When an O atom (neighbours Zn at 2.06 Å (which has 4 O), In at 2.09 Å (6 O), In at 2.22 Å (5 O), In at 2.29 Å (7 O); 3.32 Å from the defect) at an O vacancy (charge +1; the missing O was bonded to 1 In and 2 Zn; nearest metals In at 2.0 Å, Zn at 2.1 Å, Zn at 2.2 Å, In at 3.3 Å and Ga at 3.5 Å) in amorphous phase of In-Ga-Zn-O with 3:1:2 cation stoichiometry is calculated with LAK on r2SCAN geometries (remark: a learned potential made the glass; this form is never the stable one in HSE06), the s-like net spin within the atom's PAW radius is 0.003 electrons and the α minus β p-electron population in the atom's PAW sphere is 0.042 electrons.
When the reaction Ti(CH3NCH2)(N(CH3)2)* → Ti(N(CH3)2)* + CH3NCH2* on Si-terminated C54-TiSi2(111) is calculated with harmonic transition-state theory on RPBE//rev-vdW-DF2, the log10(kf/s⁻¹) at 200 °C is 5.8, the log10(kf/s⁻¹) at 300 °C is 7.0, the log10(kf/s⁻¹) at 400 °C is 7.8 and the log10 of the reverse rate coefficient in s⁻¹ per surface site at 300 °C, for unit coverages of the reacting species is 3.5.
When 4H-SiC (space group P6₃mc) in which As replaces 2.78% of the Si atoms (1.3×10²¹ cm⁻³) (charge-neutral periodic doping, quasicubic site bonded to 4 carbon atoms, cell fixed to the undoped r2SCAN lattice, dopant site symmetry 3m, no spin-orbit interaction) is calculated with r2SCAN (remark: not checked against measurements; another form is close in energy, and other methods may prefer it), the no. of mobile electrons per dopant atom is 1.
When Ni on Al's site in CuAl [C2/m] (the 2d Al site, cell with β = 125°) is calculated with PBEsol (remark: not checked against measurements), the relative formation energy of Ni (most stable site = 0) under extreme Cu-rich conditions, at which a native defect forms at no energy cost is 0.64 eV, the relative formation energy of Ni (most stable site = 0) under extreme Al-rich conditions, at which a native defect forms at no energy cost is 1.57 eV and the defect formation energy relative to the lowest-energy Ni site, with chemical potentials halfway between their extremes is 1.11 eV.
We ran PBE0-D3(BJ)/SMD//B3LYP-D4 on Si–C bond cleavage by aqueous HF2⁻ in the low-k organosilicate cluster model SiF3-CH3 (microsolvated by 3 extra waters, 1 mol/L etchant, associative route) (remark: this method missed its lab check) and found that its ΔGPC relative to isolated reactants (T = 25 °C) is -83.4 kJ mol⁻¹.
We ran harmonic transition-state theory on RPBE//rev-vdW-DF2 on the dissociation of adsorbed CH3CH2CH2CH3 into adsorbed CH3CH2CH2CH2 and H on the Al/Sc-terminated Al3Sc(111) surface (remark: the reactant is unbound in this method, so this means little) and found that its log10(kf/s⁻¹) at 200 °C is -2.6, its log10(kf/s⁻¹) at 300 °C is 0.0 and its log10(kf/s⁻¹) at 400 °C is 1.8.
When N on S's site in free-standing monolayer GeS (puckered) is calculated with rev-vdW-DF2 (remark: not checked against measurements), the formation energy in the neutral charge state with gas-phase N2 and α-S as references is 1.99 eV.
We ran r2SCAN-D4//ωB97X-D3(BJ) on the gas-phase oxidative addition RhH(CO)3 + NH3 → RhH2(NH2)(CO)3 (remark: the same calculation in ωB97M-V missed its lab check on transition metals' reaction enthalpies) and found that its enthalpy of reaction at 298 K is 75.2 kJ mol⁻¹.
We ran PBE0-D3(BJ)//ωB97X-D3(BJ) on the electron-capture-induced dissociation of vapor-phase Ga(NH2) into NH2 and Ga⁻ (remark: not checked against measurements; an atom's spin-orbit lowering may be too small) and found that its Eth (thermochemical, 0 K) is 3.24 eV.
When a freestanding [010]-oriented nanowire, 0.46 nm in diameter, of platinum monosilicide (PtSi) [Pnma, orthorhombic] (periodic Pt2Si2 cell of 4 atoms, current parallel to the wire, at 300 K) is calculated with PBEsol on rescaled r2SCAN geometries (remark: not checked against measurements; the relaxation wasn't fully converged; functionals differ widely on its moments; its moments gain little, and may vanish with more k-points; another spin state competes), the ballistic-limit conductance (chemical potential shift Δμ = -0.2 eV) is 3.10 G₀, the ballistic-limit conductance (chemical potential shift Δμ = -0.1 eV) is 3.89 G₀, the ballistic-limit conductance (chemical potential shift Δμ = +0.1 eV) is 4.94 G₀ and the ballistic-limit conductance (chemical potential shift Δμ = +0.2 eV) is 4.04 G₀.
We ran transition-state theory on r2SCAN+rVV10 on the reaction O-H* + Ru(EtCp)2 → O-Ru(EtCp)* + EtCpH (Ru(EtCp)2 = bis(ethylcyclopentadienyl)ruthenium) at a full inhibitor layer of acetic acid (bound by AcOH + OH* → C2H3O2* + H2O; 3.4 per nm²) on amorphous WO3 slab with a surface OH density of 4.1 per nm², modeling the native oxide on tungsten (lateral cell area 1.46 nm², under 10 Pa of gas) (remark: not checked against measurements; from a constrained structure, not a true saddle; one patch of a glass that a learned potential made; with estimated vibrations) and found that its log10 of the site-normalised net rate (s⁻¹) at 150 °C, parallel reactions not considered is -27.0, its log10 of the site-normalised net rate (s⁻¹) at 250 °C, parallel reactions not considered is -22.1 and its log10 of the site-normalised net rate (s⁻¹) at 350 °C, parallel reactions not considered is -18.7.
We ran r2SCAN+rVV10 on the band of the Si-Si stretch of SiH2 bonded to two Si (mixed with the motion of the slab's own bonds; Si-Si stretch of SiH2 bonded to Si; one mode per cell) at the reacting site after the step Si2H6(g) → Si2H5* + H* (at the two atoms of one dimer (bare Si and bare Si)) on silicon (001) (clean, 2x1 reconstruction) (slab model with a cell area of 2.4 nm²) (remark: not checked against measurements; this method's intensities are noisy on Si and Ge, and weak ones by twofold or more; the product may have lower forms) and found that its IR intensity per cell from the dynamic dipole normal to the surface is 0.1 km/mol.